First-principles data

formula & space group & method & calculated band gap [eV] \\
\hline
Na2CuP & Cmcm & HSE06 & 1.32 \\